Task: estimate the transition-state theory on rev-vdW-DF2//r2SCAN+rVV10 (no better than guessing on published processes) result for the initial uptake of RuO4 after the inhibitor 1,3-dimethylimidazol-2-ylidene (100 Pa; a layer with a one-molecule gap in each cell wherever it stays, which leaves SiO2 with none) on bare Ru(0001) versus amorphous SiO2 with 4.1 OH per nm² (precursor at 10 Pa) (remark: this method missed its lab check on sticking probabilities; first steps on ideal surfaces, not a film's selectivity; one patch of a glass that a learned potential made; the limits are for a further step that takes 1 s or no time; the slab has a lower form; this approach missed its lab check on selectivity; uptake on Ru(0001) may be too high; uptake on SiO2 may be too high).
Answer: lower bound on log10(r_uptake on Ru(0001) / r_uptake on SiO₂) at 150 °C 12.2, lower bound on log10(r_uptake on Ru(0001) / r_uptake on SiO₂) at 250 °C 10.7, lower bound on log10(r_uptake on Ru(0001) / r_uptake on SiO₂) at 350 °C 9.6, upper limit of log10 of the uptake rate on Ru(0001) over that on SiO₂ at 150 °C 24.7, upper limit of log10 of the uptake rate on Ru(0001) over that on SiO₂ at 250 °C 23.1 and upper limit of log10 of the uptake rate on Ru(0001) over that on SiO₂ at 350 °C 21.9